First-principles data

* CuMnO(SO₄) (C2/c, no. 15): r2SCAN meta-GGA site magnetic moment (max.) 3.98 μ_B, magnetisation μ0M 0.51 T, absolute spin polarisation at the Fermi level 100 %, energy by which FM order is favored over the best competing order 7 meV per magnetic atom